DFT results

According to r2SCAN, CoNiIr2 (P4/mmm, No. 123) (remark: doubtful: the cell and its end members may not have kept one structure) has a mixing energy relative to CoIr3 and CoNi3 in the Pm-3m structure of -39.56 meV atom⁻¹.